First-principles data

Formula	Space group	Case	Functional	Result
GaMnIr2	P4/mmm	uud state	r²SCAN	magnetic moment 0.35 μB/atom
MoPtGa	Cmmm	+2% [100] uniaxial strain	MS-PBEl	calculated bandgap energy 0.00 eV
MgIn2SiN4	I-42m	+1.6% biaxial strain in the (001) plane	r²SCAN	electron band mass 0.20 mₑ
La2W2C3	C2/m	-	GGA-PBEsol	enthalpy of formation -0.18 eV/atom